First-principles data

At the hybrid DFT (HSE06) level, the F(O)–La(Hf) complex in hafnium zirconate (Pc) (polar orthorhombic phase, Hf and Zr in alternate (001) planes, charge +1, spin 1/2, on the O site with 1 Hf and 2 Zr at a mean 2.11 Å, about C1 symmetry, nucleus: O with 1 O at 2.07 Å, 1 Hf at 2.10 Å, 1 Zr at 2.11 Å and 1 La at 2.32 Å, with the most spin) (remark: a lower, rearranged state exists) shows a net p spin on the atom (in its PAW sphere) of 0.450 electrons.
According to hybrid DFT (HSE06), the F(O)–Mg(Al) complex in alpha-aluminium oxide (R-3c) (charge -1, spin 1/2, about C1 symmetry, nucleus: O with 4 Al at 1.86 to 1.99 Å, 1.9 Å from the atom with the most spin) (remark: this charge is never the stable one) has a net p spin on the atom (in its PAW sphere) of 0.013 electrons.